According to r2SCAN meta-GGA, Ca5AuZn2 (space group I4/mcm) has a nearest neighbours (Zn–Zn) of 2.43 Å, a nearest neighbours (Ca–Zn) of 3.04 Å and a nearest neighbours (Ca–Au) of 3.21 Å.
According to r2SCAN meta-GGA, Mg3CrRh4 (space group P4/mmm) has a nearest neighbours (Cr–Rh) of 2.60 Å and a nearest neighbours (Mg–Rh) of 2.65 Å.
According to r2SCAN meta-GGA, Mg4Pt3Zn (space group I4/mmm) has a nearest neighbours (Mg–Pt) of 2.71 Å and a nearest neighbours (Mg–Zn) of 2.79 Å.
According to r2SCAN+rVV10, SrGa2I6 (space group R3) has a nearest neighbours (Ga–Ga) of 2.39 Å, a nearest neighbours (Ga–I) of 2.61 Å and a nearest neighbours (Sr–I) of 3.31 Å.
At the r2SCAN meta-GGA level, Mg6Rh5In (space group Immm) shows a nearest neighbours (Mg–Rh) of 2.62 Å and a nearest neighbours (Mg–In) of 2.86 Å.
At the r2SCAN meta-GGA level, ScHfRu (space group Amm2) shows a nearest neighbours (Hf–Ru) of 2.62 Å and a nearest neighbours (Sc–Ru) of 2.70 Å.
According to r2SCAN meta-GGA, Mn2RhPt5 (space group Pbam) has a nearest neighbours (Mn–Pt) of 2.72 Å, a nearest neighbours (Pt–Pt) of 2.74 Å and a nearest neighbours (Rh–Pt) of 2.74 Å.
According to r2SCAN meta-GGA, TiV2Fe3 (space group P4/mmm) has a nearest neighbours (V–Fe) of 2.52 Å and a nearest neighbours (Ti–Fe) of 2.62 Å.
According to r2SCAN meta-GGA, Cs3AcNb2O8 (space group P-3m1) has a nearest neighbours (Nb–O) of 1.79 Å, a nearest neighbours (Ac–O) of 2.50 Å and a nearest neighbours (Cs–O) of 2.82 Å.
According to r2SCAN meta-GGA, CaLa2ZrO6 (space group R3) has a nearest neighbours (Zr–O) of 2.07 Å, a nearest neighbours (Ca–O) of 2.29 Å and a nearest neighbours (La–O) of 2.35 Å.
At the r2SCAN meta-GGA level, Zr2Ni2Ge (space group C2/c) shows a nearest neighbours (Ni–Ge) of 2.38 Å and a nearest neighbours (Zr–Ni) of 2.74 Å.
At the r2SCAN meta-GGA level, Ag3Au2Zn2 (space group Immm) shows a nearest neighbours (Au–Zn) of 2.58 Å, a nearest neighbours (Ag–Zn) of 2.67 Å and a nearest neighbours (Ag–Ag) of 2.90 Å.
According to r2SCAN meta-GGA, Sc2RuPt3Si4 (space group P-4m2) has a nearest neighbours (Pt–Si) of 2.35 Å, a nearest neighbours (Ru–Si) of 2.39 Å and a nearest neighbours (Sc–Si) of 3.06 Å.
At the r2SCAN+rVV10 level, GdSbO2Br2 (space group P4mm) shows a nearest neighbours (Sb–O) of 2.23 Å, a nearest neighbours (Gd–O) of 2.29 Å, a nearest neighbours (Gd–Br) of 3.09 Å and a nearest neighbours (Sb–Br) of 3.18 Å.
At the r2SCAN meta-GGA level, PdAu2Zn6 (space group C2/m) shows a nearest neighbours (Pd–Zn) of 2.63 Å, a nearest neighbours (Zn–Zn) of 2.63 Å and a nearest neighbours (Au–Zn) of 2.65 Å.
According to r2SCAN meta-GGA, Sr2AgAu6Ga (space group C2/m) has a nearest neighbours (Au–Ga) of 2.57 Å, a nearest neighbours (Ag–Au) of 2.75 Å and a nearest neighbours (Sr–Au) of 3.25 Å.